Relaxed structures from a DFT study of Mg on Ga's site near the interface of amorphous Al2O3 on amorphous InGa3Zn2O8

They can include metastable forms and reference structures, such as a clean host or a free molecule. Learned potentials proposed many of the starting structures, and made any amorphous part.

A periodic cell (Al52Ga29In10MgO158Zn20, charge -1), relaxed in r2SCAN:
270
Lattice="11 0 0 0 11 0 0 0 25.3497" pbc="T T T"
Ga 8.368 3.889 0.228
O 7.874 9.365 0.228
O 0.282 9.896 0.274
In 2.51 3.898 0.423
Zn 7.58 0.323 0.705
Zn 3.607 0.685 0.674
O 5.665 7.183 0.8
Ga 5.547 5.224 0.95
Ga 9.586 9.076 0.933
Ga 3.387 7.322 1.012
O 3.687 5.465 1.145
O 5.78 3.175 1.203
O 8.933 5.448 1.169
In 10.96 6.175 1.245
O 1.487 7.716 1.199
O 8.979 2.804 1.611
O 2.979 2.294 1.671
Zn 10.925 2.856 1.694
O 3.274 10.119 1.723
O 0.355 0.973 1.759
Zn 1.427 9.719 1.9
O 8.983 10.545 2.131
O 6.273 0.331 2.155
O 0.772 4.46 2.318
O 9.858 7.78 2.334
Ga 6.031 2.069 2.607
O 6.009 5.475 2.792
Zn 8.298 6.382 2.792
O 3.908 7.827 2.753
O 7.263 7.982 3.135
Ga 10.28 0.367 3.163
Ga 5.611 7.271 3.24
Zn 8.684 3.645 3.283
Ga 3.824 9.866 3.444
Ga 2.805 2.003 3.45
In 7.28 10.003 3.461
O 0.366 9.819 3.601
O 7.273 2.411 3.931
O 4.639 2.504 3.854
Zn 4.775 4.54 3.887
O 0.971 6.722 3.867
Ga 10.712 8.053 3.965
O 2.818 0.339 4.126
Ga 1.264 4.819 4.065
O 9.998 1.853 4.27
O 8.719 5.207 4.315
Zn 2.825 7.13 4.334
O 5.404 9.803 4.373
O 1.734 2.945 4.559
O 3.108 5.19 4.638
O 8.665 10.665 4.912
O 2.946 8.924 5.021
O 5.114 7.232 5.082
Zn 1.58 10.328 5.147
Ga 8.305 1.502 5.218
Ga 5.484 2.417 5.557
O 5.909 4.226 5.597
O 10.023 7.964 5.635
Zn 10.689 2.916 5.844
O 0.519 4.703 5.81
Ga 4.638 8.878 5.941
O 6.658 1.129 6.125
In 7.811 4.965 6.232
Zn 4.818 5.852 6.323
O 8.757 2.845 6.497
In 2.428 3.832 6.505
Zn 10.736 6.304 6.628
O 4.032 2.413 6.71
In 9.108 9.546 6.678
O 0.498 10.266 6.688
O 4.547 10.483 6.967
O 7.065 9.139 7.154
O 0.928 2.448 7.407
Ga 6.325 10.803 7.428
O 9.195 5.686 7.517
O 1.334 7.049 7.478
O 6.318 6.026 7.567
O 3.656 5.074 7.654
O 4.22 8.083 7.704
Zn 1.445 0.571 7.763
Ga 0.804 8.725 7.798
O 8.767 0.223 8.065
Ga 4.418 1.925 8.434
In 8.016 2.229 8.487
O 10.054 8.811 8.477
Zn 2.938 6.722 8.595
Ga 3.844 9.803 8.625
O 6.104 1.192 8.705
In 6.194 7.813 8.723
O 3.12 0.741 8.866
Ga 5.415 4.84 8.866
O 2.01 9.537 8.87
O 7.091 4.021 9.022
Ga 0.326 2.762 9.174
Zn 8.753 5.157 9.324
O 9.611 3.218 9.536
O 0.216 0.871 9.621
O 4.461 3.317 9.628
O 5.505 9.717 9.554
O 1.589 3.966 9.745
O 4.76 6.369 9.758
Ga 9.564 10.915 9.755
O 7.746 7.211 10.005
Ga 9.461 7.873 9.976
Zn 1.868 0.084 10.344
O 10.187 6.242 10.284
Zn 6.268 0.266 10.555
O 8.205 0.987 10.557
O 2.244 6.96 10.684
Ga 3.029 3.331 10.786
O 9.83 9.475 10.958
In 0.821 5.416 11.192
O 2.979 9.869 11.277
O 2.415 1.744 11.485
Ga 4.136 6.408 11.516
In 9.169 2.548 11.691
Zn 7.605 6.292 11.892
Ga 2.182 8.4 11.937
O 5.326 1.049 12.036
O 0.028 3.53 11.985
O 3.314 4.694 11.973
O 8.274 4.425 12.177
O 5.749 6.111 12.364
Zn 3.686 0.229 12.486
O 10.366 1.028 12.796
Ga 1.111 1.579 12.836
O 8.486 7.86 12.843
Ga 9.867 9.084 12.808
O 3.542 7.595 12.905
O 0.645 8.36 13.032
Zn 4.807 4.585 13.255
O 0.577 5.688 13.305
O 2.03 0.086 13.514
Ga 6.31 1.514 13.534
O 8.159 2.024 13.683
O 6.145 3.417 13.742
Al 0.079 4.069 13.703
Al 7.872 3.999 13.858
Mg 7.107 8.626 13.982
O 6.66 10.527 13.95
O 1.286 2.86 14.103
Al 0.709 7.08 14.329
O 9.655 10.005 14.402
Ga 9.493 0.935 14.614
O 9.579 4.027 14.619
Al 3.829 7.505 14.683
O 7.507 5.579 14.779
O 4.254 5.676 14.921
O 5.728 7.647 15.09
O 3.37 9.271 15.118
Al 2.046 10.494 15.148
O 2.168 6.808 15.226
O 5.554 1.445 15.327
O 10.323 7.325 15.382
Al 6.53 0.015 15.622
Al 5.892 5.83 15.609
O 3.234 3.437 15.659
Al 8.749 6.503 15.737
Al 2.654 5.128 15.829
O 10.579 1.894 15.93
Al 1.563 2.56 15.868
O 8.168 8.268 15.936
Al 9.925 9.054 15.956
O 0.678 9.703 16.019
O 8.214 0.323 16.098
O 2.334 0.96 16.066
Al 4.778 2.798 16.199
O 0.849 4.303 16.16
Al 9.933 3.594 16.4
O 5.834 4.207 16.523
O 5.738 9.823 16.588
Al 4.077 9.353 16.742
Al 6.502 8.197 16.775
O 9.064 5.207 16.938
O 8.168 2.906 16.959
O 6.805 6.404 17.16
O 4.242 7.687 17.172
Al 7.386 4.449 17.355
Al 8.121 1.283 17.571
O 2.724 5.369 17.595
O 4.386 2.01 17.718
Al 1.194 9.656 17.749
O 2.952 10.214 17.667
O 1.635 2.541 17.845
Al 2.788 1.053 17.93
O 10.237 9.141 18.075
O 10.389 3.478 18.241
Al 1.28 4.38 18.184
Al 2.975 7.012 18.176
O 1.491 7.99 18.208
O 6.638 0.654 18.327
O 6.966 8.562 18.463
O 0.965 0.201 18.62
O 9.465 0.874 18.617
Al 0.041 1.834 18.587
O 0.222 5.757 18.579
Al 9.576 5.07 18.949
Al 7.362 6.859 18.933
Al 10.858 7.452 18.94
O 7.604 4.813 19.085
O 9.103 6.89 19.094
Al 5.227 1.591 19.227
Al 6.488 10.095 19.364
Al 9.555 10.258 19.367
O 3.499 0.937 19.697
O 4.859 9.374 19.705
O 3.53 6.848 19.826
O 1.966 4.277 20.035
O 6.062 2.948 20.139
O 6.053 6.47 20.08
O 8.052 10.066 20.247
O 0.576 1.888 20.303
Al 1.086 0.141 20.495
Al 6.247 4.732 20.513
O 5.841 0.501 20.631
O 2.215 9.737 20.613
O 9.875 4.721 20.681
O 0.302 7.505 20.664
Al 5.007 7.844 20.67
Al 3.879 10.482 20.694
Al 3.017 5.499 20.808
O 10.543 10.299 20.795
Al 1.415 3.069 21.22
O 4.46 4.633 21.399
Al 6.664 1.861 21.482
Al 0.142 5.839 21.524
Al 1.84 8.142 21.538
O 6.349 8.542 21.697
O 1.894 6.248 21.946
O 3.695 8.203 21.926
Al 7.698 9.558 21.91
O 8.343 2.353 21.987
O 7.277 4.9 22.033
Al 8.968 4.232 22.149
O 2.78 2.46 22.25
O 1.113 0.372 22.3
O 0.51 3.986 22.395
O 4.023 10.939 22.498
Al 10.727 10.161 22.605
Al 4.216 3.414 22.664
O 9.192 9.053 22.738
O 5.715 2.487 22.85
O 9.879 6.045 22.767
O 7.202 0.081 22.883
Al 2.581 0.836 23.048
O 0.907 8.805 23.047
Al 8.526 1.342 23.461
Al 6.659 5.767 23.456
O 5.083 6.384 23.523
Al 4.299 7.91 23.519
Al 5.474 10.792 23.546
Al 9.328 7.47 23.558
O 10.033 0.476 23.885
O 9.329 3.793 23.948
Al 0.095 3.978 24.067
O 7.666 7.099 24.067
O 5.453 9.142 24.202
O 4.101 3.495 24.428
O 2.162 0.575 24.706
O 2.957 8.016 24.66
Al 5.764 2.606 24.764
O 6.698 4.564 24.828
Al 1.125 8.381 24.789
O 5.178 0.877 24.901
O 7.595 1.92 24.867
O 0.973 5.177 25
O 10.336 7.696 25.003
O 0.554 2.605 25.089
Al 6.662 8.184 25.093
Al 0.447 0.756 25.228

A periodic cell (Al52Ga29In10MgO158Zn20, charge +2, net moment 1 μB), relaxed in r2SCAN:
270
Lattice="11 0 0 0 11 0 0 0 25.3497" pbc="T T T"
Ga 8.392 3.865 0.2
O 7.892 9.374 0.239
O 0.307 9.904 0.301
In 2.533 3.9 0.448
Zn 7.615 0.343 0.73
Zn 3.617 0.653 0.697
O 5.624 7.181 0.76
Ga 9.611 9.084 0.935
Ga 5.561 5.218 0.97
Ga 3.46 7.329 1.035
O 8.985 5.424 1.12
O 5.797 3.179 1.216
O 3.703 5.453 1.202
In 0.002 6.18 1.227
O 1.537 7.72 1.216
O 9.015 2.768 1.569
O 2.999 2.275 1.677
Zn 10.958 2.87 1.682
O 3.323 10.074 1.748
O 0.397 0.989 1.777
Zn 1.468 9.694 1.923
O 9.016 10.547 2.14
O 6.292 0.336 2.166
O 0.816 4.468 2.314
O 9.88 7.771 2.317
Ga 6.035 2.071 2.622
Zn 8.317 6.366 2.717
O 6.026 5.481 2.816
O 3.952 7.79 2.826
O 7.286 7.96 3.105
Ga 10.321 0.367 3.162
Zn 8.722 3.596 3.238
Ga 5.649 7.257 3.356
In 7.305 9.983 3.433
Ga 2.808 1.986 3.452
Ga 3.872 9.847 3.478
O 0.393 9.811 3.612
O 7.279 2.43 3.945
O 4.639 2.514 3.866
Zn 4.749 4.533 3.853
O 0.968 6.719 3.892
Ga 10.705 8.057 3.953
O 2.86 0.326 4.141
Ga 1.265 4.826 4.074
O 8.775 5.183 4.232
O 9.994 1.835 4.282
Zn 2.788 7.16 4.356
O 5.455 9.76 4.395
O 1.759 2.969 4.56
O 3.147 5.232 4.742
O 8.632 10.652 4.929
O 3.02 8.91 5.089
Ga 8.287 1.484 5.218
O 5.273 7.218 5.223
Zn 1.626 10.303 5.154
Ga 5.465 2.424 5.571
O 5.883 4.246 5.607
O 10.005 7.966 5.619
Zn 10.701 2.897 5.818
O 0.502 4.699 5.814
Ga 4.733 8.877 6.007
In 7.823 4.914 6.08
O 6.646 1.157 6.166
Zn 4.73 5.815 6.328
O 8.752 2.855 6.488
In 2.402 3.856 6.528
Zn 10.697 6.308 6.592
O 4.012 2.461 6.73
In 9.012 9.485 6.653
O 0.505 10.3 6.669
O 4.569 10.473 7.019
O 6.979 9.09 7.167
O 0.913 2.487 7.434
O 9.082 5.747 7.424
O 1.272 7.059 7.462
Ga 6.358 10.814 7.492
O 6.235 5.958 7.648
Zn 1.432 0.602 7.733
O 3.607 5.127 7.739
Ga 0.779 8.755 7.749
O 4.216 8.042 7.806
O 8.619 0.199 8.042
Ga 4.371 1.902 8.434
In 7.977 2.264 8.44
O 10.028 8.885 8.461
O 6.081 1.254 8.727
Zn 2.815 6.782 8.704
Ga 3.823 9.804 8.655
In 6.129 7.823 8.838
O 3.075 0.722 8.858
Ga 5.218 4.83 8.94
O 1.988 9.497 8.873
O 7.002 4.134 8.952
Ga 0.278 2.761 9.188
Zn 8.712 5.225 9.232
O 9.547 3.255 9.521
O 0.154 0.871 9.605
O 5.503 9.763 9.581
O 4.385 3.282 9.652
Ga 9.511 10.903 9.697
O 1.519 3.935 9.883
Ga 9.462 7.925 9.946
O 4.798 6.324 9.963
O 7.756 7.236 9.966
Zn 1.818 0.024 10.314
O 10.074 6.25 10.287
O 8.171 1.01 10.528
Zn 6.243 0.307 10.558
O 2.085 6.933 10.605
Ga 3.003 3.315 10.865
O 9.786 9.505 10.948
In 0.706 5.445 11.199
O 2.985 9.818 11.239
O 2.347 1.7 11.47
In 9.141 2.491 11.685
Ga 4.428 6.323 11.782
Zn 7.798 6.365 11.869
Ga 2.214 8.307 11.859
O 5.244 1.105 11.997
O 10.772 3.689 12.095
O 3.53 4.633 12.056
O 8.161 4.473 12.154
Zn 3.674 0.15 12.459
O 6.045 6.844 12.453
O 10.321 1.006 12.775
Ga 1.091 1.427 12.834
Ga 9.89 9.121 12.804
O 3.513 7.504 12.944
O 8.552 7.875 12.886
O 0.663 8.357 12.966
O 0.727 5.664 13.301
Ga 6.271 1.539 13.454
Mg 6.739 8.451 13.525
O 2.02 10.986 13.505
O 8.105 2.072 13.638
O 6.062 3.497 13.608
Zn 4.237 4.073 13.745
O 6.594 10.468 13.81
Al 7.812 4.015 13.888
Al 0.14 4.104 13.863
O 1.335 2.789 13.975
Al 0.763 7.102 14.26
O 9.719 10.033 14.406
Ga 9.462 0.933 14.596
O 9.522 4.064 14.609
O 7.489 5.579 14.796
Al 3.812 7.524 14.775
O 4.232 5.701 14.947
O 5.758 7.663 15.119
O 3.434 9.308 15.103
Al 2.07 10.461 15.162
O 5.567 1.449 15.251
O 2.149 6.859 15.27
O 10.372 7.296 15.297
O 3.307 3.447 15.486
Al 6.518 10.953 15.48
Al 5.882 5.862 15.616
Al 8.805 6.495 15.67
Al 1.515 2.53 15.776
O 0.844 4.317 15.817
Al 2.571 5.159 15.805
O 10.579 1.935 15.866
Al 9.974 9.008 15.887
O 8.161 0.378 16.009
O 2.33 0.97 16.027
O 8.304 8.224 16.049
O 0.705 9.665 16.035
Al 4.813 2.767 16.203
Al 9.87 3.604 16.38
O 5.844 4.192 16.486
O 5.787 9.825 16.574
Al 6.641 8.227 16.727
Al 4.124 9.349 16.75
O 9.084 5.242 16.941
O 8.171 2.93 16.957
O 4.135 7.649 17.058
O 6.771 6.399 17.188
Al 7.384 4.493 17.343
Al 8.084 1.281 17.528
O 2.63 5.317 17.57
O 2.957 10.211 17.633
O 4.367 2.012 17.692
O 1.628 2.587 17.749
Al 1.203 9.642 17.766
Al 2.768 1.05 17.899
Al 2.943 6.981 18.129
O 10.282 9.134 18.143
O 10.432 3.511 18.198
O 1.478 7.968 18.243
O 6.632 0.673 18.34
Al 1.298 4.339 18.341
O 9.47 0.871 18.543
Al 0.037 1.833 18.541
O 6.986 8.569 18.46
O 0.998 0.232 18.585
O 0.242 5.738 18.726
Al 7.358 6.868 18.936
Al 10.833 7.46 18.904
Al 9.552 5.053 18.989
O 7.621 4.801 19.084
Al 5.214 1.605 19.211
O 9.113 6.881 19.153
Al 6.488 10.092 19.356
Al 9.555 10.279 19.365
O 3.471 0.968 19.671
O 3.576 6.814 19.747
O 4.845 9.368 19.664
O 2.026 4.217 20.045
O 6.047 2.938 20.147
O 6.067 6.459 20.089
O 8.054 10.117 20.249
O 0.578 1.916 20.261
Al 1.115 0.168 20.475
Al 6.239 4.723 20.522
O 5.772 0.483 20.62
Al 5.016 7.845 20.642
O 2.253 9.77 20.611
O 9.84 4.634 20.722
Al 3.056 5.494 20.739
O 0.282 7.53 20.712
Al 3.94 10.537 20.675
O 10.583 10.28 20.773
Al 1.462 3.019 21.245
O 4.444 4.633 21.405
Al 6.628 1.818 21.492
Al 0.076 5.714 21.58
Al 1.899 8.267 21.594
O 6.349 8.564 21.65
O 1.805 6.34 21.734
O 3.704 8.143 21.92
Al 7.702 9.562 21.904
O 8.319 2.304 21.966
O 7.254 4.873 22.042
Al 8.872 4.107 22.137
O 1.117 0.423 22.276
O 2.816 2.435 22.265
O 0.631 4.05 22.395
O 4.026 10.91 22.502
Al 10.732 10.198 22.61
Al 4.229 3.42 22.688
O 9.209 9.059 22.717
O 9.888 6.066 22.796
O 7.186 0.083 22.865
O 5.715 2.478 22.859
Al 2.597 0.815 23.062
O 0.945 8.859 23.056
Al 8.52 1.318 23.465
Al 6.671 5.767 23.473
O 5.085 6.353 23.486
Al 4.329 7.889 23.525
Al 9.332 7.489 23.578
Al 5.472 10.785 23.563
O 10.04 0.469 23.879
O 9.357 3.741 23.894
Al 0.119 3.97 24.06
O 7.667 7.116 24.073
O 5.472 9.131 24.19
O 4.117 3.508 24.445
O 2.176 0.539 24.712
O 2.976 7.992 24.654
Al 5.764 2.599 24.782
O 6.723 4.565 24.838
Al 1.16 8.402 24.812
O 5.175 0.872 24.911
O 7.597 1.918 24.861
O 1.001 5.172 24.984
O 10.373 7.718 24.998
O 0.579 2.596 25.074
Al 6.673 8.196 25.113
Al 0.474 0.753 25.251

A periodic cell (Al52Ga29In10MgO158Zn20, charge +3), relaxed in r2SCAN:
270
Lattice="11 0 0 0 11 0 0 0 25.3497" pbc="T T T"
Ga 8.363 3.868 0.21
O 7.882 9.381 0.227
O 0.287 9.901 0.295
In 2.512 3.89 0.429
Zn 7.578 0.33 0.725
Zn 3.604 0.666 0.695
O 5.589 7.151 0.652
Ga 9.594 9.088 0.941
Ga 5.534 5.199 0.969
Ga 3.413 7.312 1.027
O 8.934 5.445 1.143
O 5.796 3.19 1.216
O 3.676 5.446 1.19
In 10.982 6.182 1.243
O 1.511 7.721 1.215
O 9.011 2.824 1.603
O 2.982 2.282 1.678
Zn 10.956 2.862 1.702
O 0.369 0.979 1.782
O 3.292 10.098 1.751
Zn 1.438 9.711 1.921
O 8.994 10.554 2.143
O 6.273 0.341 2.18
O 0.772 4.474 2.338
O 9.86 7.777 2.331
Ga 6.034 2.081 2.625
O 6.002 5.511 2.8
Zn 8.292 6.389 2.751
O 3.944 7.799 2.788
O 7.239 7.994 3.008
Ga 10.291 0.373 3.183
Zn 8.704 3.647 3.277
Ga 5.626 7.28 3.36
Ga 2.806 2.005 3.458
Ga 3.857 9.873 3.47
In 7.299 10.001 3.457
O 0.376 9.818 3.621
O 7.282 2.447 3.935
O 4.635 2.526 3.858
Zn 4.756 4.549 3.875
O 0.951 6.716 3.885
Ga 10.698 8.062 3.965
Ga 1.254 4.83 4.091
O 2.853 0.346 4.154
O 9.998 1.862 4.296
O 8.711 5.232 4.286
Zn 2.775 7.157 4.313
O 5.437 9.737 4.388
O 1.767 2.994 4.572
O 3.145 5.251 4.751
O 8.662 10.666 4.927
O 2.988 8.909 5.047
Ga 8.287 1.505 5.217
O 5.252 7.225 5.203
Zn 1.61 10.318 5.153
Ga 5.45 2.423 5.569
O 5.859 4.24 5.608
O 10.009 7.962 5.637
O 0.492 4.71 5.839
Zn 10.664 2.917 5.875
Ga 4.666 8.861 5.991
O 6.628 1.125 6.103
In 7.768 4.946 6.161
Zn 4.724 5.847 6.35
O 8.718 2.867 6.504
In 2.409 3.849 6.547
Zn 10.71 6.323 6.62
O 4.004 2.43 6.729
In 9.084 9.537 6.688
O 0.543 10.271 6.703
O 4.543 10.449 6.999
O 7.042 9.128 7.183
O 0.916 2.481 7.438
O 1.332 7.034 7.44
Ga 6.327 10.807 7.421
O 9.125 5.722 7.466
O 6.247 5.979 7.601
Zn 1.438 0.605 7.749
O 3.631 5.107 7.737
O 4.206 8.032 7.778
Ga 0.826 8.726 7.787
O 8.76 0.225 8.069
Ga 4.39 1.888 8.436
O 10.071 8.781 8.439
In 8.01 2.236 8.492
O 6.097 1.2 8.692
Zn 2.871 6.737 8.729
Ga 3.834 9.782 8.661
In 6.164 7.813 8.78
O 3.091 0.7 8.857
Ga 5.349 4.817 8.919
O 2.016 9.45 8.937
O 7.079 4.06 9.042
Ga 0.329 2.757 9.216
Zn 8.723 5.179 9.282
O 9.607 3.246 9.541
O 0.209 0.873 9.643
O 4.443 3.283 9.628
O 5.487 9.716 9.594
O 1.583 3.955 9.839
Ga 9.545 10.946 9.765
O 4.805 6.306 9.928
Ga 9.467 7.907 9.943
O 7.761 7.224 9.964
Zn 1.854 0.024 10.336
O 10.073 6.226 10.319
Zn 6.246 0.275 10.543
O 8.175 1.026 10.545
O 2.094 6.917 10.601
Ga 3.056 3.326 10.834
O 9.806 9.495 10.939
In 0.727 5.409 11.199
O 2.988 9.823 11.292
O 2.387 1.725 11.464
In 9.148 2.549 11.694
Ga 4.44 6.309 11.756
Zn 7.829 6.337 11.869
Ga 2.216 8.292 11.856
O 5.257 1.092 11.984
O 3.55 4.632 12.048
O 10.911 3.593 12.078
O 8.169 4.458 12.153
O 6.059 6.845 12.426
Zn 3.667 0.194 12.481
O 10.312 1.009 12.766
Ga 1.07 1.505 12.786
Ga 9.905 9.124 12.8
O 3.525 7.483 12.921
O 8.56 7.875 12.873
O 0.675 8.358 12.974
O 0.694 5.664 13.295
Ga 6.276 1.54 13.447
O 2 0.044 13.489
Mg 6.745 8.456 13.508
O 8.101 2.071 13.644
O 6.043 3.486 13.628
Zn 4.216 4.051 13.749
O 6.604 10.461 13.797
Al 7.808 4.015 13.865
Al 0.156 4.09 13.856
O 1.362 2.791 14.005
Al 0.75 7.094 14.265
O 9.722 10.026 14.403
Ga 9.464 0.931 14.583
O 9.533 4.048 14.593
Al 3.802 7.507 14.744
O 7.489 5.576 14.785
O 4.226 5.689 14.942
O 5.74 7.651 15.091
O 3.404 9.295 15.08
Al 2.044 10.462 15.127
O 5.563 1.432 15.245
O 2.148 6.845 15.259
O 10.363 7.297 15.303
O 3.31 3.435 15.504
Al 6.526 10.946 15.468
Al 5.877 5.844 15.603
Al 8.797 6.494 15.67
Al 1.521 2.517 15.793
O 0.848 4.31 15.844
Al 2.575 5.15 15.815
O 10.584 1.925 15.867
Al 9.963 9.007 15.899
O 8.167 0.362 16.005
O 2.335 0.945 16.036
O 8.286 8.222 16.04
O 0.704 9.665 16.03
Al 4.819 2.751 16.204
Al 9.876 3.595 16.369
O 5.844 4.18 16.48
O 5.775 9.818 16.547
Al 6.617 8.218 16.71
Al 4.109 9.348 16.713
O 9.073 5.229 16.931
O 8.173 2.918 16.952
O 4.148 7.658 17.076
O 6.757 6.396 17.173
Al 7.38 4.475 17.332
Al 8.089 1.27 17.517
O 2.648 5.316 17.578
O 4.372 2.005 17.701
O 2.979 10.207 17.651
O 1.636 2.578 17.758
Al 1.205 9.641 17.76
Al 2.776 1.046 17.915
Al 2.946 6.981 18.138
O 10.28 9.137 18.131
O 10.432 3.504 18.193
O 1.491 7.977 18.246
O 6.631 0.665 18.33
Al 1.299 4.341 18.327
O 6.956 8.566 18.448
O 9.465 0.862 18.547
Al 0.034 1.828 18.541
O 1.003 0.227 18.586
O 0.236 5.75 18.651
Al 9.553 5.067 18.944
Al 7.344 6.861 18.913
Al 10.841 7.473 18.937
O 7.605 4.807 19.073
O 9.099 6.887 19.105
Al 5.22 1.601 19.22
Al 6.487 10.102 19.337
Al 9.553 10.268 19.36
O 3.482 0.958 19.684
O 4.858 9.361 19.708
O 3.565 6.803 19.773
O 1.997 4.242 20.059
O 6.072 6.47 20.101
O 6.053 2.939 20.15
O 8.044 10.076 20.241
O 0.577 1.91 20.258
Al 1.101 0.16 20.476
Al 6.264 4.721 20.514
O 5.799 0.483 20.622
Al 4.98 7.813 20.64
O 2.235 9.751 20.616
O 9.854 4.706 20.681
O 0.271 7.503 20.687
Al 3.909 10.525 20.692
Al 3.044 5.49 20.795
O 10.555 10.31 20.782
Al 1.422 3.032 21.251
O 4.466 4.636 21.421
Al 6.657 1.829 21.491
Al 0.114 5.797 21.55
Al 1.833 8.191 21.558
O 6.336 8.577 21.664
O 1.873 6.285 21.864
O 3.69 8.157 21.917
Al 7.712 9.593 21.916
O 8.34 2.344 21.971
O 7.278 4.886 22.034
Al 8.94 4.177 22.141
O 1.114 0.409 22.277
O 2.789 2.452 22.27
O 0.531 4.014 22.388
O 4.019 10.926 22.506
Al 10.728 10.196 22.608
Al 4.226 3.402 22.679
O 9.198 9.068 22.729
O 9.872 6.045 22.779
O 7.199 0.112 22.862
O 5.711 2.457 22.86
Al 2.581 0.825 23.063
O 0.915 8.835 23.05
O 5.103 6.412 23.436
Al 8.543 1.37 23.473
Al 6.688 5.764 23.458
Al 4.298 7.939 23.53
Al 9.341 7.486 23.561
Al 5.477 10.831 23.551
O 10.043 0.486 23.885
O 9.336 3.752 23.927
Al 0.102 3.971 24.069
O 7.67 7.12 24.051
O 5.487 9.155 24.15
O 4.117 3.517 24.439
O 2.165 0.547 24.716
O 2.962 8.015 24.664
Al 5.763 2.609 24.78
O 6.697 4.572 24.824
Al 1.134 8.399 24.804
O 5.178 0.88 24.926
O 7.596 1.93 24.879
O 0.978 5.175 24.997
O 10.351 7.704 25.005
O 0.576 2.602 25.089
Al 6.678 8.205 25.082
Al 0.456 0.755 25.25
